At the r²SCAN level, HfH₂Po [R3m] shows an E_f of -0.4 eV atom⁻¹.

At the r²SCAN level, La₅Sc₄Ga₄ [I4/m] shows an E_f of -0.5 eV atom⁻¹.

According to r²SCAN, Sr₂MgIr₃Sb₄ [P-4m2] has an E_f of -0.6 eV atom⁻¹.

At the r²SCAN level, LaPd₂F₈ [C2/m] shows an E_f of -2.5 eV atom⁻¹.

At the r²SCAN level, Au₄In₃Sb₃ [P3m1] shows an E_f of -0.1 eV atom⁻¹.

According to r²SCAN, CaPuGe₂O₇ [C2] has an E_f of -2.6 eV atom⁻¹.

At the r²SCAN level, RbCoPu2S4 [Cmcm] shows an E_f of -1.7 eV atom⁻¹.

According to r2SCAN+rVV10, NaPb₂AcS₄ [I4/mmm] has an E_f of -1.4 eV atom⁻¹.

At the r²SCAN level, Sr₂GaTiS₅ [Cmc2₁] shows an E_f of -1.8 eV atom⁻¹.

According to r²SCAN, LaCu₂Sn₂ [P2₁/m] has an E_f of -0.5 eV atom⁻¹.

At the r²SCAN level, Zr₂IrPd [P2₁/m] shows an E_f of -0.9 eV atom⁻¹.

At the r2SCAN+U level, SrIn2NpBr8 [P2/m] shows an E_f of -1.5 eV atom⁻¹.

According to r2SCAN+rVV10, RbCeCuCl₆ [P-1] has an E_f of -1.9 eV atom⁻¹.

At the r²SCAN level, Ti2TaMn2 [Cmcm] shows an E_f of -0.1 eV atom⁻¹.

At the r2SCAN+rVV10 level, C14H11ClN2O4S [P21] shows an E_f of -0.3 eV atom⁻¹.

At the r²SCAN level, RhCu₆Au₂ [P6/mmm] shows an E_f of 0.0 eV atom⁻¹.